First-principles data

Sn₂AgTi₆ (P6̄2m, #189) by MACE-MPA-0 (machine-learned potential) → formation energy from the elements -0.1 eV atom⁻¹